Simulation summary

Al(Me-amd)(CH3)2 adsorbed on Al/Rh-terminated RhAl(110) (Me-amd: N,N'-dimethylacetamidinate) was studied in r2SCAN+rVV10//rev-vdW-DF2 (remark: the same calculation in rev-vdW-DF2 missed its lab check), where its adsorption energy E_ads (negative = bound) equals -1.89 eV and its formation energy taking Al(s), CH4(g), NH3(g) and H2(g) as the reference states equals 3.36 eV.
W(CO)6 adsorbed on amorphous Al2O3 with 7.2 OH per nm² (coverage 0.90 per nm², intact) was studied in RPBE-D3//r2SCAN+rVV10 (remark: not checked against measurements; one small patch, and a learned potential made the glass; the surface is metastable, as it has a lower form; a bond of the surface opens), where its adsorption energy (negative if bound) equals -0.71 eV.
Within HSE06-D3//r2SCAN+rVV10, Mo(NtBu)2(NMe2)2 adsorbed on α-cristobalite SiO2(101) with 4.9 single silanols per nm² (molecular adsorbate, areal density 0.61 nm⁻²) (remark: the same calculation in r2SCAN+rVV10 missed its lab check) is found to have an adsorption energy (negative if bound) of -1.25 eV.
MoO2Cl2 over fluorinated c-In2O3(111) (bixbyite, 3.4 F_br per nm²) (molecular adsorbate, areal density 0.56 nm⁻²) was studied in ωB97M-V//r2SCAN+rVV10 (remark: not checked against measurements; a bond of the surface opens), where its adsorption energy (negative if bound) equals -1.95 eV.